{"compound": "Pd at the fcc Cu Σ5 (310)[001] symmetric tilt GB", "system": "substitutional at the most compressed Cu site, one solute per 0.81 nm²", "method": "DFT-r2SCAN", "remark": "this method missed its lab check", "energy of the segregated solute minus that of the solute on a substitutional site in bulk Cu [eV]": 0.09}